Computed values

Q: What does DD-PBE0 on HSE06 geometries give for the iron-lithium pair (Fe_Ga–Li_Ga) in hexagonal gallium mononitride (charge -1, spin 3, about Cs symmetry, nucleus: N with 3 Ga at 1.94 to 1.95 Å, 3.31 Å from the atom with the most spin) (remark: a state with opposed spins is lower; not HSE06's ground state)?
A: The isotropic hyperfine parameter A_iso of ¹⁴N is 4.32 MHz, the ¹⁴N anisotropic hyperfine constant b (A∥ = a + 2b) is 5.83 MHz, the quadrupolar coupling constant CQ for nitrogen-14 is 4.07 MHz and the spin-up minus spin-down electron count in the atom's Voronoi cell is 0.758 electrons.

Task: estimate the HSE result for B on N's site next to Mg on B's site in h-BN in P63/mmc (at the measured lattice, charge 0, spin 1/2, about C1 symmetry, nucleus: N with 3 B at 1.45 Å, 3.09 Å from the atom with the most spin).
Answer: isotropic hyperfine parameter A_iso of ¹⁴N 3.84 MHz, ¹⁴N anisotropic hyperfine constant b (A∥ = a + 2b) 1.12 MHz, quadrupolar coupling constant CQ for nitrogen-14 -0.06 MHz, spin-up minus spin-down electron count in the atom's Voronoi cell 0.021 electrons, s-projected spin magnetization within the atom's PAW sphere 0.001 electrons and net p-electron spin within the atom's projector augmented-wave sphere 0.013 electrons

Task: estimate the HSE result for the gallium-lithium pair (Ga_Al–Li_Al) in 2H-aluminium nitride (charge -1, spin 1/2, about Cs symmetry, nucleus: N with 3 Al at 1.82 to 1.85 Å and 1 Li at 1.95 Å, 3.31 Å from the atom with the most spin, mean of 2 alike).
Answer: isotropic hyperfine parameter A_iso of ¹⁴N 2.92 MHz, ¹⁴N anisotropic hyperfine constant b (A∥ = a + 2b) 1.93 MHz, spin-up minus spin-down electron count in the atom's Voronoi cell 0.035 electrons, s-projected spin magnetization within the atom's PAW sphere 0.002 electrons and net p-electron spin within the atom's projector augmented-wave sphere 0.025 electrons